Simulation summary

Crystal; System; Theory; Remark; Energy to move an interstitial solute from bulk Ag to the free surface, solute as found on cleavage (negative if bound) [eV]
H impurity at the Σ5 (210)[001] symmetric tilt grain boundary in face-centered cubic Ag; one solute atom per 0.75 nm²; r2SCAN; not checked against measurements; -0.54